First-principles data

According to HISS, the (100) face of Zn2MgS3 in Cmc21 (film thickness 5.8 Å) has a computed minimum direct band gap of 4.733 eV. According to HSE06, the (110) surface of HfTiNbPd in P4mm (4.6 Å film) has an electron work function of 3.86 eV. According to r2SCAN, a neutral Cu_Zr center in GaCuZr4 in I422 (24-atom supercell) has a mean outward displacement of first-shell atoms from the defect site of -0.017 angstrom and a displacement d_max of the most displaced host atom of 0.113 angstrom. At the r2SCAN level, the (010) face of PtMoTi3 in Cmcm (film thickness 7.9 Å) shows a density of states N(E) averaged over approximately EF ± 0.2 eV of 1.042 states/eV per atom.